Crystal & System & Theory & Remark & Result \\
\hline
interstitial N in the Rh(111) subsurface & the most weakly bound atom of an adsorbed layer of 5.3 N atoms/nm² (3 per cell), with the others left on the surface, most stable site up to 2.15 Å deep & rev-vdW-DF2 & - & maximum displacement of a substrate atom due to all N atoms in the supercell 0.68 Å; elastic energy stored in the cell's host lattice by all its nitrogen atoms 1.56 eV \\
atomic F on the Pt(111) surface & 2.1 F atoms/nm², most stable site & rev-vdW-DF2 & - & maximum host-atom displacement Δr$_{max}$ 0.06 Å; host-lattice strain energy 0.03 eV \\
subsurface H interstitial at the Si-terminated IrSi(011) surface & axes b < a < c, 1.3 H atoms/nm², most stable site 2.15 to 4.3 Å deep & rev-vdW-DF2 & - & maximum host-atom displacement Δr$_{max}$ 0.26 Å; host-lattice strain energy 0.17 eV \\
interstitial O in the Ir(111) subsurface & 1.7 O atoms/nm², most stable site 2.15 to 4.3 Å deep & rev-vdW-DF2 & - & maximum host-atom displacement Δr$_{max}$ 0.50 Å; host-lattice strain energy 2.21 eV \\
saddle point for H migration into the Co/Si-terminated (110) surface of CoSi$_2$ & 1.2 H atoms/nm², between its most stable site up to 2.15 Å deep and that 2.15 to 4.3 Å deep & rev-vdW-DF2 & - & maximum host-atom displacement Δr$_{max}$ 0.36 Å; host-lattice strain energy 0.46 eV \\
interstitial O in the Pd(100) subsurface & 1.6 O atoms/nm², most stable site 2.15 to 4.3 Å deep & rev-vdW-DF2 & - & maximum host-atom displacement Δr$_{max}$ 0.36 Å; host-lattice strain energy 1.19 eV \\
the transition state for diffusion of F into the Si-terminated C54-TiSi2(111) surface & axes a < b < c, 1.5 F atoms/nm², between its most stable site on the surface and that up to 2.15 Å deep & rev-vdW-DF2 & the clean surface is partly reconstructed & maximum host-atom displacement Δr$_{max}$ 0.94 Å; host-lattice strain energy 1.65 eV \\
subsurface H interstitial at the Al-terminated RuAl(100) surface & 1.4 H atoms/nm², most stable site 2.15 to 4.3 Å deep & rev-vdW-DF2 & - & maximum host-atom displacement Δr$_{max}$ 0.13 Å; host-lattice strain energy 0.19 eV \\
subsurface interstitial N under the Ru(0001) surface & 1.7 N atoms/nm², most stable site up to 2.15 Å deep & rev-vdW-DF2 & - & maximum host-atom displacement Δr$_{max}$ 0.71 Å; host-lattice strain energy 2.03 eV \\
interstitial O atom beneath the θ-CuAl$_2$(001) surface with Al termination & 1.4 O atoms/nm², most stable site up to 2.15 Å deep & rev-vdW-DF2 & - & maximum host-atom displacement Δr$_{max}$ 0.27 Å; host-lattice strain energy 0.36 eV \\
interstitial O in the subsurface of Ni/Si-terminated NiSi(111) & axes b < a < c, 1.3 O atoms/nm², most stable site 2.15 to 4.3 Å deep & rev-vdW-DF2 & - & maximum host-atom displacement Δr$_{max}$ 0.62 Å; host-lattice strain energy 1.46 eV \\
adatom of boron on the NiAl(110) surface terminated by a mixed aluminum–nickel layer & 1.4 B atoms/nm², most stable site & rev-vdW-DF2 & - & maximum host-atom displacement Δr$_{max}$ 0.34 Å; host-lattice strain energy 0.48 eV \\
atomic F on the Si-terminated tetragonal WSi2(112) surface & 1.2 F atoms/nm², most stable site & rev-vdW-DF2 & - & maximum host-atom displacement Δr$_{max}$ 0.23 Å; host-lattice strain energy 0.03 eV \\
interstitial O in the Cu(110) subsurface & 1.8 O atoms/nm², most stable site up to 2.15 Å deep & rev-vdW-DF2 & - & maximum host-atom displacement Δr$_{max}$ 0.41 Å; host-lattice strain energy 0.78 eV \\
adatom of silicon on the CoAl(110) surface terminated by a mixed aluminum–cobalt layer & 1.5 Si atoms/nm², most stable site & rev-vdW-DF2 & metastable, as a structure with a displaced host atom lies lower & maximum host-atom displacement Δr$_{max}$ 0.11 Å; host-lattice strain energy 0.14 eV \\
subsurface interstitial H under the ferromagnetic Co(0001) surface & 2.1 H atoms/nm², most stable site 2.15 to 4.3 Å deep & rev-vdW-DF2 & - & maximum host-atom displacement Δr$_{max}$ 0.04 Å; host-lattice strain energy 0.06 eV \\
atomic H on the stepped Mo(321) surface & the most weakly bound atom of an adsorbed layer of 10.8 H atoms/nm² (6 per cell), with the others left on the surface, most stable site & rev-vdW-DF2 & - & maximum displacement of a substrate atom due to all H atoms in the supercell 0.13 Å; elastic energy stored in the cell's host lattice by all its hydrogen atoms 0.26 eV \\
atomic F on the Si-terminated tetragonal MoSi2(112) surface & the most weakly bound atom of an adsorbed layer of 4.8 F atoms/nm² (4 per cell), with the others left on the surface, most stable site & rev-vdW-DF2 & - & maximum displacement of a substrate atom due to all F atoms in the supercell 0.25 Å; elastic energy stored in the cell's host lattice by all its fluorine atoms 0.28 eV \\
interstitial N in the Al(111) subsurface & 2.0 N atoms/nm², most stable site up to 2.15 Å deep & rev-vdW-DF2 & - & maximum host-atom displacement Δr$_{max}$ 0.25 Å; host-lattice strain energy 0.24 eV \\
adatom of fluorine on the IrAl(110) surface terminated by a mixed aluminum–iridium layer & 2.0 F atoms/nm², most stable site & rev-vdW-DF2 & has an imaginary mode, so a lower structure may lie near & maximum host-atom displacement Δr$_{max}$ 0.49 Å; host-lattice strain energy 0.33 eV \\
subsurface interstitial C under the Si-terminated NbSi2(10-12) surface & 1.0 C atoms/nm², most stable site up to 2.15 Å deep & rev-vdW-DF2 & a host atom moved far off its site & maximum host-atom displacement Δr$_{max}$ 1.22 Å; host-lattice strain energy 1.54 eV \\
interstitial H in the Nb(110) subsurface & 1.6 H atoms/nm², most stable site 2.15 to 4.3 Å deep & rev-vdW-DF2 & - & maximum host-atom displacement Δr$_{max}$ 0.09 Å; host-lattice strain energy 0.11 eV \\
subsurface O interstitial at the Al-terminated Al$_3$Ta(110) surface & 1.4 O atoms/nm², most stable site 2.15 to 4.3 Å deep & rev-vdW-DF2 & - & maximum host-atom displacement Δr$_{max}$ 0.21 Å; host-lattice strain energy 0.54 eV \\
interstitial S in the subsurface of Al/Sc-terminated Al$_3$Sc(111) & 1.1 S atoms/nm², most stable site up to 2.15 Å deep & rev-vdW-DF2 & metastable, as a structure with a displaced host atom lies over 1 eV lower & maximum host-atom displacement Δr$_{max}$ 0.83 Å; host-lattice strain energy 1.48 eV \\
TS geometry for migration of atomic fluorine into the TaSi$_2$(10$\bar{1}$2) surface terminated by Si & 1.0 F atoms/nm², between its most stable site up to 2.15 Å deep and that 2.15 to 4.3 Å deep & rev-vdW-DF2 & the saddle leads to a state with a displaced host atom & maximum host-atom displacement Δr$_{max}$ 0.93 Å; host-lattice strain energy 1.74 eV \\